{"formula": "a free-standing (0001) film of 8 cation layers cut from α (corundum, R-3c) Al2O3", "case": "indexed on a 4.8 × 4.8 × 13.0 Å cell, with 3 H2O taken up on each face per 20 Å² cell", "xc": "r²SCAN+rVV10", "remark": "not checked against measurements", "surface stress along the cell's 4.75 Å edge (positive if tensile) [N/m]": -3.20, "surface stress perpendicular to the cell's 4.75 Å edge (positive if tensile) [N/m]": -1.68, "magnitude of the shear surface stress along the cell's 4.75 Å edge [N/m]": 0.42}
{"formula": "free-standing rutile (P42/mnm) SnO2(101) slab with 5 cation layers", "case": "without adsorbed species", "xc": "r²SCAN+rVV10", "remark": "not checked against measurements", "surface stress along the cell's 4.75 Å edge (positive if tensile) [N/m]": 2.85, "surface stress perpendicular to the cell's 4.75 Å edge (positive if tensile) [N/m]": 3.12, "magnitude of the shear surface stress along the cell's 4.75 Å edge [N/m]": 0.00}